monoclinic LiCuO2 in C2/m was studied in r²SCAN+U+rVV10, where its formation enthalpy equals -1.24 eV/atom.